Computed values

Q: What does dielectric-dependent r²SCAN hybrid on r²SCAN geometries give for selenium replacing silicon at the Shockley partial of 90° character in cubic Si (Fd-3m) (Burgers vector 1/6⟨112⟩, line along ⟨110⟩, glide plane (111), core structure: glide set, with the double-period reconstruction, one defect per 15.4 Å of line) (remark: the same calculation in r2SCAN missed its lab check)?
A: The binding energy to the dislocation (positive = attractive) for a mid-gap Fermi level, charge state 0 at the core and +1 in the bulk is 0.87 eV.

Q: What does r²SCAN give for B on Si's site at the threading edge (a-type) dislocation in SiC (P63mc) (4H polytype, Burgers vector 1/3⟨11-20⟩, line along [0001], glide plane (1-100), lowest core structure found, one defect per 10.1 Å of line) (remark: this method missed its lab check in Si; the core shifts or is rebuilt, so it depends on the defects' spacing; may not be converged with the cell's size; a better reconstructed core would probably bind less)?
A: The dislocation binding energy of the defect with charge -1, positive if attractive is 2.35 eV and the dislocation binding energy of the defect with charge 0, positive if attractive is 3.33 eV.

Q: What does GGA-PBEsol give for Hf on Nb's site at the 1/2⟨111⟩ screw dislocation in Nb (Im-3m) (Burgers vector 1/2⟨111⟩, line along ⟨111⟩, one defect per 8.5 Å of line) (remark: the same calculation in r2SCAN missed its lab check in other metals)?
A: The Eb to the dislocation, positive if attractive is 0.18 eV.

Q: What does HSE06 on r²SCAN geometries give for N on As's site at the B core of the 90° Shockley partial in BAs (F-43m) (Burgers vector 1/6⟨112⟩, line along ⟨110⟩, glide plane (111), core structure: glide set, with the double-period reconstruction, one defect per 13.5 Å of line) (remark: the same calculation in r2SCAN missed its lab check in Si)?
A: The dislocation binding energy of the defect with charge 0, positive if attractive is 0.95 eV.

Q: What does r²SCAN give for Ga-site Cr impurity at the Lomer edge dislocation with As core in cubic GaAs (F-43m) (Burgers vector 1/2⟨110⟩, line along ⟨110⟩, glide plane (001), core structure: 5/7 ring, one defect per 16.0 Å of line) (remark: this method missed its lab check in Si; may be much too strong, as the cell's other dislocations add to the shear; the crystal between the cell's cores is strongly sheared)?
A: The dislocation binding energy of the defect with charge 0, positive if attractive is 0.60 eV.

Q: What does GGA-PBEsol give for the Ta vacancy at the ⟨100⟩ edge dislocation in Ta (Im-3m) (Burgers vector ⟨100⟩, line along ⟨011⟩, glide plane (011), one defect per 9.3 Å of line) (remark: the same calculation in r2SCAN missed its lab check)?
A: The Eb to the dislocation, positive if attractive is 2.70 eV.

Task: estimate the r²SCAN result for In_Cd at the Te core of the 30° Shockley partial dislocation in cubic CdTe (F-43m) (Burgers vector 1/6⟨112⟩, line direction ⟨110⟩, glide plane (111), lowest-energy core found, one defect per 18.5 Å of line) (remark: this method missed its lab check in Si; includes the potential of a charged line, which depends on the cell).
Answer: Eb to the dislocation (Eb > 0 attractive), EF − E_VBM = 0.51 eV 0.49 eV and Eb to the dislocation (Eb > 0 attractive), EF − E_VBM = 1.12 eV 0.49 eV

Task: estimate the GGA-PBEsol result for substitutional Re (Au site) at the 1/2⟨110⟩ dislocation of 60° character in cubic Au (Fm-3m) (1/2⟨110⟩(111) slip system, dislocation line along ⟨110⟩, one defect every 8.7 Å along the dislocation) (remark: the same calculation in r2SCAN missed its lab check in other metals; only the best place tried, as it's hardly bound or is repelled).
Answer: Eb to the dislocation, positive if attractive 0.01 eV

Task: estimate the RPBE on PBEsol geometries result for Au on Zr's site at the prismatic ⟨a⟩ edge dislocation in Zr (P63/mmc) (Burgers vector 1/3⟨11-20⟩, line along [0001], glide plane (1-100), one defect per 10.2 Å of line) (remark: the same calculation in r2SCAN missed its lab check in other metals).
Answer: Eb to the dislocation, positive if attractive 0.78 eV

Task: estimate the dielectric-dependent r²SCAN hybrid on r²SCAN geometries result for interstitial Ni at the Ga core of the perfect 60° dislocation in GaP (F-43m) (Burgers vector 1/2⟨110⟩, line along ⟨110⟩, glide plane (111), core structure: glide set, with a 5/7 ring and a single period, one defect per 15.4 Å of line) (remark: the same calculation in r2SCAN missed its lab check in Si).
Answer: dislocation binding energy of the defect with charge 0, positive if attractive 0.70 eV

Task: estimate the dielectric-dependent r²SCAN hybrid on r²SCAN geometries result for O_P at the In core of the 30° Shockley partial dislocation in cubic InP (F-43m) (Burgers vector 1/6⟨112⟩, line along ⟨110⟩, glide plane (111), core structure: glide set, with its core atoms paired along the line, one defect per 16.7 Å of line) (remark: the same calculation in r2SCAN missed its lab check in Si; includes the potential of a charged line, which depends on the cell).
Answer: dislocation binding energy of the defect with charge +1, positive if attractive 0.80 eV

Q: What does HSE06 on r²SCAN geometries give for Ge_Al at the Sb core of the 90° Shockley partial dislocation in cubic AlSb (F-43m) (Burgers vector 1/6⟨112⟩, line along ⟨110⟩, glide plane (111), core structure: glide set, with the double-period reconstruction, one defect per 17.5 Å of line) (remark: the same calculation in r2SCAN missed its lab check in Si; includes the potential of a charged line, which depends on the cell)?
A: The binding energy to the dislocation (positive = attractive) for a mid-gap Fermi level, charge state -2 at the core and +1 in the bulk is 0.63 eV, the dislocation binding energy of the defect with charge +1, positive if attractive is -0.03 eV and the dislocation binding energy of the defect with charge -1, positive if attractive is 1.43 eV.

Q: What does r²SCAN give for manganese replacing germanium at the Shockley partial of 90° character in cubic Ge (Fd-3m) (Burgers vector 1/6⟨112⟩, line along ⟨110⟩, glide plane (111), core structure: glide set, with the double-period reconstruction, one defect per 16.1 Å of line) (remark: this method missed its lab check in Si)?
A: The Eb to the dislocation (Eb > 0 attractive), EF − E_VBM = 0.02 eV is 0.87 eV and the Eb to the dislocation (Eb > 0 attractive), EF − E_VBM = 0.24 eV is 0.98 eV.

Q: What does dielectric-dependent r²SCAN hybrid on r²SCAN geometries give for substitutional Cu on the Ga site at a pure-edge threading dislocation (b = a) in hexagonal GaN (P63mc) (Burgers vector 1/3⟨11-20⟩, line along [0001], glide plane (1-100), core structure: 5/7 ring, one defect per 10.4 Å of line) (remark: the same calculation in r2SCAN missed its lab check in Si)?
A: The binding energy to the dislocation, positive if they attract, Fermi level 51% of the way up the gap, charge 0 at the core and -1 in the bulk is 2.39 eV.

Task: estimate the HSE06 on r²SCAN geometries result for Hg on Zn's site at the threading mixed (a+c) dislocation in ZnO (P63mc) (Burgers vector 1/3⟨11-23⟩, line along [0001], glide plane (1-100), lowest core structure found, one defect per 10.4 Å of line) (remark: the same calculation in r2SCAN missed its lab check in Si; may not be converged with the cell's size).
Answer: dislocation binding energy of the defect with charge 0, positive if attractive 0.80 eV

Q: What does r²SCAN on PBEsol geometries give for Ir_Ag at the 1/2⟨110⟩ edge dislocation in cubic Ag (Fm-3m) (1/2⟨110⟩(111) slip system, dislocation line along ⟨112⟩, one defect every 9.9 Å along the dislocation) (remark: this method missed its lab check)?
A: The Eb to the dislocation, positive if attractive is 0.03 eV.

Q: What does dielectric-dependent r²SCAN hybrid on r²SCAN geometries give for Cd_Al substitutional defect at a 30° Shockley partial with Al core in cubic AlP (F-43m) (Burgers vector 1/6⟨112⟩, line along ⟨110⟩, glide plane (111), core structure: glide set, with its core atoms paired along the line, one defect per 15.5 Å of line) (remark: the same calculation in r2SCAN missed its lab check in Si; includes the potential of a charged line, which depends on the cell)?
A: The binding energy to the dislocation, positive if they attract, Fermi level 55% of the way up the gap, charge +1 at the core and -1 in the bulk is 1.19 eV.